amorphous-phase InGaZnO4, Zn atom (bonded to 4 O; 3.32 Å from the defect) at an O vacancy (charge +2; the missing O was bonded to 2 In, 1 Ga and 1 Zn; nearest metals In at 2.3 Å, Zn at 2.4 Å, In at 2.5 Å, Ga at 2.8 Å and Zn at 3.3 Å) | LAK on r²SCAN geometries (remark: such values missed their lab check; a learned potential made the glass; the sign means little, as η is near 1) | quadrupole coupling C_Q of ⁶⁷Zn: -22.1 MHz
beta-silicon nitride, Ti in an interstitial position, charge 0, spin 1, about Ci symmetry, nucleus: Si with 4 N at 1.72 to 1.75 Å, 2.8 Å from the atom with the most spin, mean of 2 alike | HSE (remark: this charge is never the stable one) | net spin on the atom (in its Voronoi cell): 0.027 electrons | net p spin on the atom (in its PAW sphere): 0.004 electrons | net d spin on the atom (in its PAW sphere): 0.005 electrons
5-layer stack of BN in Ab Ca Ac Cb Bc stacking, site order: bottom to top, uppercase = anion | rev-vdW-DF2 (remark: not checked against measurements) | spacing between the facing atomic planes of layers 1 and 2 (from the bottom): 3.269 Å | spacing between the facing atomic planes of layers 2 and 3 (from the bottom): 3.271 Å | spacing between the facing atomic planes of layers 3 and 4 (from the bottom): 3.259 Å | spacing between the facing atomic planes of layers 4 and 5 (from the bottom): 3.288 Å
indium(III) phosphide, As substitutional on In, net charge +2 per defect, number density 1 x 10^20/cm^3, scattering by free charge carriers excluded | HSE06 (partly with r²SCAN force constants) + T-matrix and Boltzmann transport (remark: the same calculation in r2SCAN missed its lab check on dopants that give free carriers; the defect's scattering is probably a little low) | lattice thermal conductivity at 300 K (with only the defect's force-constant change): 39.3 W/(m K)
Cp-to-CHCHCHCHCH conversion on Ru(10-11) (both species adsorbed) | harmonic transition-state theory on rev-vdW-DF2 (remark: this method missed its lab check on barriers) | log10 of the forward rate constant in s⁻¹ (200 °C): 7.4 | log10 of the forward rate constant in s⁻¹ (300 °C): 8.4 | log10 of the forward rate constant in s⁻¹ (400 °C): 9.1 | log10 of the backward rate constant in s⁻¹ (300 °C): 7.0
gas-phase dissociation TiCl3(SMe) → TiCl2(SMe) + Cl | B2GP-PLYP-D3(BJ)//ωB97X-D3(BJ) (remark: not checked against measurements) | bond dissociation energy at 0 K: 4.26 eV
gallium(III) nitride, Mn substitutional on Ga, charge +2, spin 1, about C3v symmetry, nucleus: Ga with 4 N at 1.94 to 1.96 Å, 5.53 Å from the atom with the most spin, mean of 3 alike | DD-PBE0 on HSE06 geometries | quadrupole coupling eQVzz/h of ⁶⁹Ga: 5.81 MHz | net spin on the atom (in its Voronoi cell): 0.000 electrons
(101)-oriented α-cristobalite SiO2 with a single-silanol surface concentration of 4.9 × 10¹⁴ cm⁻², F atom (bonded to Ta; F-Ta 1.84 Å) of intact adsorbed TaF5, coverage = 0.61/nm2 | r²SCAN ΔSCF on r²SCAN+rVV10 geometries (remark: not checked against measurements) | core-level F 1s binding-energy shift (relative to F bonded to Ta in gaseous TaF5, 1.84 Å from its heavy neighbour): -1.15 eV | initial-state part of the F 1s shift (relative to F bonded to Ta in gaseous TaF5, 1.84 Å from its heavy neighbour): -0.43 eV | final-state (screening) part of the F 1s shift (relative to F bonded to Ta in gaseous TaF5, 1.84 Å from its heavy neighbour): -0.72 eV
Si(111), with one Cl on each top Si atom, band of the Si-Cl stretch of Cl bonded to Si (mixed with the motion of the slab's own bonds; one mode per cell), 1.2 nm² cell | r²SCAN+rVV10 | mean length of the stretching bonds: 2.060 Å | Cartesian force constant between the bond's two atoms (along the bond): 14.7 eV/Å² | share of the named motion in the band: 76 %
amorphous HfO2 with 6.7 OH per nm², reaction O-H* + HfCp(NMe2)3 → O-Hf(C5H5)(NMe2)2* + HNMe2 (HfCp(NMe2)3 = (cyclopentadienyl)tris(dimethylamido)hafnium) at a full inhibitor layer of trimethoxy(propyl)silane (bound by Si(nPr)(OMe)3 + H* → SiC5H13O2* + CH4O; 2.5 per nm²), 1.19 nm² cell | rev-vdW-DF2//r²SCAN+rVV10 (remark: not checked against measurements; from a constrained structure, not a true saddle; one patch of a glass that a learned potential made) | transition-state energy (relative to the separated reactants): 3.71 eV | activation barrier (from the adsorbed state): 4.32 eV | shift of the transition-state energy by the inhibitor (inhibited less uninhibited surface, each at its best site): 5.11 eV
amorphous oxide with a metal composition of In:Ga:Zn = 2:2:1, Zn atom (bonded to 4 O; 3.03 Å from the defect) at interstitial H (charge -1; as a hydroxyl; nearest metals In at 2.5 Å, Zn at 2.5 Å, In at 2.9 Å, Zn at 3.0 Å and In at 3.2 Å) | r²SCAN (remark: not checked against measurements; a learned potential made the glass; metals trap two of the electrons, and in HSE06 such forms are almost never as stable as charge +1; includes a lasting rearrangement of the glass; without the cell's charged background, about 0.2 eV higher per unit of positive charge; with the core hole its sign may differ) | initial-state Zn 1s binding-energy shift (relative to its element's mean in the defect-free film): -0.30 eV | initial-state Zn 1s binding-energy shift (relative to the same atom without the defect): -0.26 eV
gaseous Al(tBu)3 | PBE0-D3(BJ) | Al-C distance (centre to ligand): 2.003 Å | intrinsic atomic orbital charge on the central Al: 1.02 e | Bader charge on the central Al: 2.24 e